Within DFT-r2SCAN, Ba5Ta4S15 (C2/c) is found to have an energy of formation of -1.7 eV/atom.
Rb2FeCl6 (I4/mmm) was studied in DFT-PBE, where its energy of formation equals -1.3 eV/atom.
Li2BaGeSe4 (I-42m) was studied in r²SCAN+rVV10, where its net moment equals 0.0 μB/atom.
MgNi (Pm-3m) was studied in DFT-r2SCAN, where its largest atomic moment equals 0.26 μB, its magnetisation equals 0.08 T, its size of the spin polarisation at Fermi level equals 42 % and its lead of parallel spins over the best other order equals 5 meV per magnetic atom.